Formula, System, Theory, Remark, Vacuum level of the positively polarized surface relative to the negatively polarized surface [eV]
free-standing (001) slab of polar orthorhombic (Pca21) HfO2 with 6 cation layers, "[001] polar axis, two-sided H2O adsorption, 3 per side per 26 Å² cell, sides defined by the as-cut polarization", PBEsol on r2SCAN+rVV10 geometries, "not checked against measurements; the film left that phase as it relaxed, and what it became depends on the search; some molecules are loosely bound and turn easily; sensitive to the arrangement of H", 0.86
free-standing (001) slab of polar orthorhombic (Pca21) Hf0.5Zr0.5O2 with 6 cation layers, "HCl coverage of 1 per 26 Å² on each side, polar axis along [001], Hf and Zr on alternating planes, faces identified by the as-cut polarization", HSE06 on r2SCAN+rVV10 geometries, "not checked against measurements; the film left that phase as it relaxed, and what it became depends on the search; sensitive to the arrangement of H", 0.41